{"compound": "amorphous In-Ga-O with In:Ga = 1:5", "system": "O atom (bonded to 2 In and 1 Ga; 3.48 Å from the defect) at interstitial H (charge +1; as a hydroxyl; nearest metals Ga at 2.3 Å, Ga at 2.5 Å, Ga at 2.7 Å, In at 2.9 Å and In at 3.1 Å)", "method": "HSE06 on r2SCAN geometries", "remark": "such values missed their lab check; a learned potential made the glass", "¹⁷O quadrupolar coupling constant C_Q [MHz]": 6.48}
{"compound": "titanium disilicide", "space_group": "No. 63", "system": "diffusion of interstitial Ir, setting with a shortest and b longest", "method": "DFT (r2SCAN)", "remark": "not checked against measurements", "E_m in the (010) plane [eV]": 3.31, "upper limit on the migration energy for diffusion in all three dimensions [eV]": 4.54, "formation energy of the highest transition state for Ir migration, referenced to bulk Ir [eV]": 3.88}
{"compound": "Al", "space_group": "Fm-3m", "system": "free-standing 2.41 nm diameter [111] nanowire, 199 atoms per repeat, 300 K, current along the wire", "method": "DFT (r2SCAN)", "remark": "not checked against measurements; the k-mesh may miscount a channel", "Sharvin conductance at a Fermi-level offset of -0.2 eV [G₀]": 31.5, "Sharvin conductance at a Fermi-level offset of -0.1 eV [G₀]": 27.1, "Sharvin conductance at a Fermi-level offset of +0.1 eV [G₀]": 37.7, "Sharvin conductance at a Fermi-level offset of +0.2 eV [G₀]": 41.3}
{"compound": "amorphous In-Ga-Zn oxide (In:Ga:Zn = 2:1:3)", "system": "Zn atom (bonded to 5 O; 2.06 Å from the defect) at an O vacancy (charge +2; the missing O was bonded to 1 In and 3 Zn; nearest metals Zn at 1.9 Å, Zn at 2.1 Å, In at 2.5 Å, Zn at 2.6 Å and Zn at 3.1 Å)", "method": "LAK on r2SCAN geometries", "remark": "such values missed their lab check; a learned potential made the glass", "⁶⁷Zn quadrupole coupling constant (C_Q) [MHz]": 11.8}
{"compound": "zero-bias junction of FE Hf0.5Zr0.5O2(001) (Pca2_1) with Ta-terminated TaN(111) on both sides", "system": "8 cation layers thick, ordered alloy, rock-salt TaN strained to match the film, abrupt interfaces, single domain, polarization referenced to cubic fluorite, 1/2 extra H per outermost cation at the top interface, polarization pointing toward that interface", "method": "PBEsol on r2SCAN+rVV10 geometries", "remark": "not checked against measurements; an electrode reconstructed", "out-of-plane electric field E_z inside the film (negative if antiparallel to P) [MV/cm]": 0.1}
{"compound": "BCl2(Me-amd) + e⁻ → BCl2 + Me-amd⁻ (gas-phase DEA)", "system": "Me-amd: N,N'-dimethylacetamidinato", "method": "CCSD(T)//ωB97X-D3(BJ)", "remark": "not checked against measurements", "thermochemical threshold E_th(0 K) [eV]": 3.60}
{"compound": "holmium-doped tetragonal HfO2 (space group P42/nmc) with Ho on 6.25% of its cation sites and compensating vacancies on 1.56% of its O sites", "system": "zero stress, one Hf30Ho2O63 special quasirandom structure (SQS)", "method": "r2SCAN+rVV10", "remark": "this method missed its lab check", "relative energy (polar Pca2_1 phase = 0) [meV per formula unit]": 40.8}
{"compound": "NH2/H-terminated AlN(10-10) (one NH2 per surface Al, one H per surface N)", "system": "etch step *Al + *NH + HF(g) + HF(g) → *Al-F + *NH-H + HF(g) (HF splitting its H-F bond over Al and NH, with a second HF as the proton's relay), 0.93 nm² slab model", "method": "rev-vdW-DF2//r2SCAN+rVV10", "remark": "not checked against measurements; a higher saddle may lie on the way; other bonds change too; the saddle covers only a later part of the step", "E_act (measured from the beginning of the reaction pathway) [eV]": 0.60, "transition-state energy relative to the separated reactants [eV]": -1.50, "overall energy barrier (largest increase from any state to a subsequent one, including desorption) [eV]": 1.46}
{"compound": "4H-silicon carbide", "system": "nearest-neighbor Al_Si–F_i pair, Si(h) site, total magnetization 0 μ_B (q = 0) and 1 μ_B (q = -1), metastable structure at q = 0", "method": "DD-r2SCAN", "remark": "a lower electronic state was found; one charge is never the lowest (negative U); one vibration describes it poorly; such barriers missed their lab check, and real ones can be far lower", "classical hole trapping barrier from configuration-coordinate potential energy curves, defect charge -1 before capture [eV]": 0.01}
{"compound": "bare Ru(0001)", "system": "C atom (bonded to H and 2 C, and to Ru of the surface; one of 3 alike) of intact adsorbed ZrCp(NMe2)3, coverage 0.99 per nm²", "method": "r2SCAN ΔSCF on r2SCAN+rVV10 geometries", "remark": "not checked against measurements; partly dissociated, with a bond stretched by over 18%", "core-level C 1s binding-energy shift (relative to C bonded to H, 2 C and Zr in gaseous ZrCp(NMe2)3, after adding the adsorbate-free surface's work function) [eV]": -0.61, "initial-state part of the C 1s shift (relative to C bonded to H, 2 C and Zr in gaseous ZrCp(NMe2)3, after adding the adsorbate-free surface's work function) [eV]": 1.97, "final-state (screening) part of the C 1s shift (relative to C bonded to H, 2 C and Zr in gaseous ZrCp(NMe2)3, after adding the adsorbate-free surface's work function) [eV]": -2.58}
{"compound": "amorphous Ga-Zn-O with Ga:Zn = 2:1", "system": "9 O atoms (those within 4 Å of the defect) at an O vacancy holding one H (charge +1; as H on metal; the missing O was bonded to 2 Ga and 1 Zn; nearest metals Zn at 1.9 Å, Ga at 2.0 Å, Ga at 2.5 Å, Ga at 3.1 Å and Ga at 3.2 Å)", "method": "DFT (r2SCAN)", "remark": "not checked against measurements; a learned potential made the glass; without the cell's charged background, about 0.2 eV higher per unit of positive charge", "mean O 1s ΔBE (initial state, same atoms, defective minus defect-free) [eV]": 0.26}
{"compound": "silicon", "system": "nearest-neighbor S_Si–Se_Si pair, net magnetization 0 μB (q = +2), 1 μB (q = +1)", "method": "DD-r2SCAN", "remark": "such values missed their lab check", "vertical emission energy for radiative capture of an electron by the defect in charge state +2 [eV]": 0.42, "vertical excitation energy from the defect level to the CBM, initial charge state +1 [eV]": 0.46, "vertical luminescence energy for valence-band hole capture, initial defect charge +1 [eV]": 0.68, "vertical valence-band-to-defect transition energy, initial charge +2 [eV]": 0.73}
{"compound": "gallium arsenide", "system": "nearest-neighbor S_As–H_i pair, charge 0, C3v symmetry, atom: the defect's S, with 3 Ga as neighbours", "method": "DFT (r2SCAN)", "highest local vibrational mode (LVM) frequency with only this atom allowed to move [cm-1]": 268, "middle principal Einstein frequency of the atom with the rest of the lattice held fixed [cm-1]": 268, "lowest principal Einstein frequency of the atom with the rest of the lattice held fixed [cm-1]": 197}
{"compound": "single Pt adatom on uncoated RuO2(110)", "method": "rev-vdW-DF2", "remark": "the same calculation in r2SCAN+rVV10 missed its lab check on metal adatoms", "E_ad, free-atom reference (negative for exothermic adsorption) [eV]": -3.536}
{"compound": "gaseous SiMe(NMe2)3", "system": "name: tris(dimethylamino)(methyl)silane", "method": "binary-encounter-Bethe (BEB) theory on G0W0 levels//ωB97X-D3(BJ)", "remark": "not checked against measurements", "rate coefficient for ionization by electron impact (Maxwell–Boltzmann distribution, k_BT_e = 2 eV) [m³/s]": 1.1e-15, "rate coefficient for ionization by electron impact (Maxwell–Boltzmann distribution, k_BT_e = 3 eV) [m³/s]": 7.6e-15, "rate coefficient for ionization by electron impact (Maxwell–Boltzmann distribution, k_BT_e = 5 eV) [m³/s]": 4.5e-14, "rate coefficient for ionization by electron impact (Maxwell–Boltzmann distribution, k_BT_e = 10 eV) [m³/s]": 2.3e-13}
{"compound": "monoclinic ZrO2(-111) hydroxylated to 4.5 bridged OH groups/nm²", "system": "C atom (in C3H9NOZr; bonded to 3 H and N) of the adsorbed product of the step (O)2Zr(NEtMe)2* + H2O → (O)2Zr(NEtMe)(OH)* + HNEtMe (earlier: Zr(NEtMe)4 binds at O-H and loses NEtMe as HNEtMe, then the grafted group loses NEtMe as HNEtMe to another O-H), adsorption density 0.75 nm⁻²", "method": "r2SCAN ΔSCF on r2SCAN+rVV10 geometries", "remark": "not checked against measurements; the product may have lower forms", "ΔE_B C 1s relative to Zr(NEtMe)4 in the gas phase, C with 3 H and N neighbours, averaged over 4 atoms [eV]": -0.49, "initial-state part of the C 1s shift (relative to C bonded to 3 H and N in gaseous Zr(NEtMe)4, a mean over 4 such atoms) [eV]": 0.08, "final-state (screening) part of the C 1s shift (relative to C bonded to 3 H and N in gaseous Zr(NEtMe)4, a mean over 4 such atoms) [eV]": -0.57}